Simulation summary

Formula	Space group	Case	Method	¹H isotropic hyperfine coupling constant [MHz]	Axial component b of the ¹H hyperfine tensor (with A∥ = a + 2b) [MHz]	Local spin population from Voronoi analysis [electrons]
β-Si3N4	P63/m	Ti on Si's site next to interstitial H, charge 0, spin 1/2, about Cs symmetry, nucleus: H with 1 N at 1.03 Å and 1 Ti at 2.32 Å, part of the defect, 2.32 Å from the atom with the most spin	PBEsol on HSE06 geometries	4.28	5.51	0.016